First-principles data

## SeO3 (Pnna)
r²SCAN results
minimum optical phonon frequency ω_min at the Γ point (imaginary modes negative): 88.83 cm^-1

## TlGaAl3As5 (Imm2, no. 44)
GFN1-xTB (tight binding) results
Voigt–Reuss–Hill shear modulus: 21.65 GPa
modulus of elasticity (Hill average): 57.20 GPa
Poisson's ratio (Voigt–Reuss–Hill average): 0.321
isotropic aggregate VP: 4.069 km/s
transverse sound velocity vt of the polycrystalline aggregate: 2.091 km/s
Debye temperature from elastic constants: 240.2 K

## Cs2KRbCa4Sb4 (I4mm), -1% uniaxial strain along [100]
PBEsol results
remark: without LO-TO splitting
highest optical phonon frequency at Γ: 225 cm^-1

## PtS (P42/mmc), -1% uniaxial strain along [100]
PBEsol results
minimum optical phonon frequency ω_min at the Γ point (imaginary modes negative): 107.4 cm^-1

## BeCd4S2Se3 (R3m, no. 160)
DSH+SOC results
computed band gap Eg: 1.94 eV

## Cu2ZnSnS3Se (P1, no. 1), uniaxial [010] strain of +2%
PBEsol results
minimum optical phonon frequency ω_min at the Γ point (imaginary modes negative): 68.49 cm^-1

## SiGe5N8 (Cc, no. 9)
r²SCAN results
average nearest-neighbor distance around Si (CN = 4): 1.741 Å
average nearest-neighbor distance around Ge (CN = 4): 1.838 Å

## MgCd3S2Se2 (R3m, no. 160)
WC results
computed band gap Eg: 0.91 eV

## TaPtAl (I4mm, no. 107)
PBEsol results
K0: 211 GPa

## VCrB2 (Amm2, no. 38), at a pressure of 10 GPa
PBEsol results
DOS within ~0.2 eV of EF: 0.526 states/eV per atom
mean magnitude of the group velocity on the Fermi surface: 3.648 10⁵ m/s

## CoAsTe (Pmn21)
SevenNet-0 (machine-learned potential) results
Voigt–Reuss–Hill shear modulus: 25.50 GPa
modulus of elasticity (Hill average): 70.16 GPa
Poisson's ratio (Voigt–Reuss–Hill average): 0.376
isotropic aggregate VP: 4.052 km/s
transverse sound velocity vt of the polycrystalline aggregate: 1.808 km/s
Debye temperature from elastic constants: 229.4 K

## Cu2Ga4As2Se3S (C2, no. 5)
PBEsol results
cell volume per atom: 21.3 A^3/atom